First-principles data

m-HfO$_2$, interstitial tungsten atom, charge +1, spin 1/2, about C1 symmetry, nucleus: O with 3 Hf at 2.03 to 2.12 Å, 2.93 Å from the atom with the most spin by DD-PBE0 on HSE06 geometries => isotropic hyperfine parameter a for ¹⁷O -21.0 MHz, ¹⁷O dipolar hyperfine coupling T (A∥ = a$_{iso}$ + 2T) -4.07 MHz, C$_Q$(¹⁷O) 0.91 MHz, atomic spin population (Voronoi partitioning) 0.038 electrons
bixbyite In$_2$O$_3$, substitutional manganese on the indium site, charge +1, spin 3/2, on the In site with 6 O at a mean 2.18 Å, about S6 symmetry, nucleus: O with 4 In at 2.11 to 2.23 Å, 4.02 Å from the atom with the most spin, mean of 6 alike by r2SCAN on HSE06 geometries (remark: in a test radical the isotropic part was over 25% off the all-electron value) => isotropic hyperfine parameter a for ¹⁷O -0.43 MHz, ¹⁷O dipolar hyperfine coupling T (A∥ = a$_{iso}$ + 2T) -0.23 MHz
α-quartz SiO$_2$, substitutional chromium on the silicon site, charge 0, spin 1, about C2 symmetry, nucleus: O with 2 Si at 1.61 Å, 4.04 Å from the atom with the most spin, mean of 2 alike by DD-PBE0 on HSE06 geometries => isotropic hyperfine parameter a for ¹⁷O -0.48 MHz, ¹⁷O dipolar hyperfine coupling T (A∥ = a$_{iso}$ + 2T) -0.21 MHz, C$_Q$(¹⁷O) -5.40 MHz, atomic spin population (Voronoi partitioning) 0.001 electrons
hafnon (HfSiO$_4$), substitutional nitrogen on the oxygen site paired with an interstitial hydrogen atom, charge -1, spin 1/2, about C1 symmetry, nucleus: O with 1 Si at 1.61 Å and 2 Hf at 2.18 to 2.19 Å, 2.19 Å from the atom with the most spin by HSE06 hybrid DFT (remark: this charge is never the stable one) => isotropic hyperfine parameter a for ¹⁷O 7.73 MHz, ¹⁷O dipolar hyperfine coupling T (A∥ = a$_{iso}$ + 2T) -1.42 MHz, atomic spin population (Voronoi partitioning) 0.044 electrons, spin-up minus spin-down s occupation in the atom's PAW sphere -0.001 electrons, integrated p spin density inside the atomic PAW sphere -0.002 electrons
InGaZnO$_4$ in P2/m, No. 10, gallium–oxygen divacancy, Ga and Zn ordered in rows, charge 0, spin 1/2, on the O site with 2 Ga and 2 Zn at a mean 1.99 Å, about C1 symmetry, nucleus: O with 2 Ga at 1.88 to 2.17 Å and 2 Zn at 1.99 to 2.00 Å, 2.55 Å from the atom with the most spin by DD-PBE0 on HSE06 geometries => isotropic hyperfine parameter a for ¹⁷O -22.3 MHz, ¹⁷O dipolar hyperfine coupling T (A∥ = a$_{iso}$ + 2T) -13.4 MHz, atomic spin population (Voronoi partitioning) 0.075 electrons
α-Al$_2$O$_3$ in R$\bar{3}$c, No. 167, substitutional nitrogen on the oxygen site, charge +2, spin 1/2, about C1 symmetry, nucleus: O with 1 N at 1.44 Å and 3 Al at 1.86 to 2.15 Å, 1.44 Å from the atom with the most spin by HSE06 hybrid DFT => isotropic hyperfine parameter a for ¹⁷O -6.33 MHz, ¹⁷O dipolar hyperfine coupling T (A∥ = a$_{iso}$ + 2T) -13.7 MHz, C$_Q$(¹⁷O) -13.3 MHz, EFG asymmetry parameter η 0.37, atomic spin population (Voronoi partitioning) 0.060 electrons, spin-up minus spin-down s occupation in the atom's PAW sphere 0.001 electrons
beta-Ga$_2$O$_3$, substitutional magnesium on the gallium site paired with an interstitial hydrogen atom, charge +1, spin 1/2, on the Ga site with 6 O at a mean 2.00 Å, about C1 symmetry, nucleus: O with 3 Ga at 1.85 to 1.93 Å, 2.77 Å from the atom with the most spin by HSE06 hybrid DFT => isotropic hyperfine parameter a for ¹⁷O -4.29 MHz, ¹⁷O dipolar hyperfine coupling T (A∥ = a$_{iso}$ + 2T) -5.48 MHz, C$_Q$(¹⁷O) 6.68 MHz, EFG asymmetry parameter η 0.11, atomic spin population (Voronoi partitioning) 0.028 electrons, spin-up minus spin-down s occupation in the atom's PAW sphere 0.001 electrons
anatase TiO2 in I41/amd, Fe on Ti's site, charge -2, spin 2, about D2d symmetry, nucleus: O with 2 Ti at 1.83 to 1.91 Å and 1 Fe at 2.04 Å, 2.04 Å from the atom with the most spin, mean of 4 alike by DD-PBE0 on HSE06 geometries => isotropic hyperfine parameter a for ¹⁷O -13.4 MHz, ¹⁷O dipolar hyperfine coupling T (A∥ = a$_{iso}$ + 2T) -1.34 MHz, C$_Q$(¹⁷O) -0.83 MHz, atomic spin population (Voronoi partitioning) 0.048 electrons
MgO, substitutional phosphorus on the oxygen site, charge 0, spin 1/2, about D3d symmetry, nucleus: O with 6 Mg at 2.09 to 2.18 Å, 3.01 Å from the atom with the most spin, mean of 6 alike by PBEsol on HSE06 geometries => isotropic hyperfine parameter a for ¹⁷O -14.3 MHz, ¹⁷O dipolar hyperfine coupling T (A∥ = a$_{iso}$ + 2T) -7.58 MHz, C$_Q$(¹⁷O) -0.43 MHz, atomic spin population (Voronoi partitioning) 0.049 electrons
wurtzite ZnO in P63mc, Ni on Zn's site, charge +1, spin 3/2, about C3v symmetry, nucleus: O with 4 Zn at 1.95 to 1.98 Å, 4.96 Å from the atom with the most spin, mean of 6 alike by DD-PBE0 on HSE06 geometries => isotropic hyperfine parameter a for ¹⁷O -0.44 MHz, ¹⁷O dipolar hyperfine coupling T (A∥ = a$_{iso}$ + 2T) -0.36 MHz, C$_Q$(¹⁷O) -0.44 MHz, atomic spin population (Voronoi partitioning) 0.005 electrons
monoclinic ZrO2 in P21/c, Ti on Zr's site, charge +2, spin 1, about C1 symmetry, nucleus: O with 1 Ti at 1.89 Å and 2 Zr at 2.21 to 2.41 Å, 2.54 Å from the atom with the most spin by PBEsol on HSE06 geometries (remark: a lower, rearranged state exists) => isotropic hyperfine parameter a for ¹⁷O -16.7 MHz, ¹⁷O dipolar hyperfine coupling T (A∥ = a$_{iso}$ + 2T) -11.2 MHz, C$_Q$(¹⁷O) -2.39 MHz, atomic spin population (Voronoi partitioning) 0.353 electrons